First-principles data

crystal	symmetry	case	functional	remark	result
Pt2 W1	Immm	Ir substituting for Pt (Ir(Pt)), substitution level 1/18	GGA-PBEsol	-	density of electronic states g(E) within roughly 0.4 eV on either side of the Fermi level 0.512 states/eV per atom
Al2 Ir2 Ni1 Zn1 Zr3	Cm	Hf substituting for Zr (Hf(Zr)) (site 1 of 2), substitution level 1/9	GGA-PBEsol	-	density of electronic states g(E) within roughly 0.4 eV on either side of the Fermi level 0.569 states/eV per atom
YCu2Ga2	I4/mmm	neutral Cu vacancy, 25-atom cell	HSE06 hybrid DFT	-	density of electronic states g(E) within roughly 0.4 eV on either side of the Fermi level 0.432 states/eV per atom
Hf3 N8 Ta1 Zr4	R3̄m	-	r2SCAN+rVV10	-	density of electronic states g(E) within roughly 0.4 eV on either side of the Fermi level 0.314 states/eV per atom
hexagonal tungsten carbide	-	Zr substituting for W (Zr(W)), substitution level 1/18	r2SCAN meta-GGA	-	density of electronic states g(E) within roughly 0.4 eV on either side of the Fermi level 0.241 states/eV per atom
Ag1 Ge3 Sr1	I4mm	neutral Sr vacancy (V(Sr)), supercell of 25 atoms	r2SCAN meta-GGA	-	density of electronic states g(E) within roughly 0.4 eV on either side of the Fermi level 0.306 states/eV per atom
MnAu5In	P4/mmm	neutral Mn vacancy, 28-atom cell	GGA-PBEsol	-	density of electronic states g(E) within roughly 0.4 eV on either side of the Fermi level 0.413 states/eV per atom; spin polarization near the Fermi level -18.88 %; cell spin magnetic moment 13.47 μB; highest spin magnetic moment among all atomic sites 4.188 μB
Mo1 Ni3 Pt4	C2/m	Cu substituting for Ni (Cu(Ni)) (next to 4 Mo and 8 Pt), substitution level 1/12	HSEsol	doubtful: the cells may be in different spin or electronic states, so their differences needn't come from the stated change	density of electronic states g(E) within roughly 0.4 eV on either side of the Fermi level 0.369 states/eV per atom; spin polarization near the Fermi level -1.11 %; cell spin magnetic moment 16.85 μB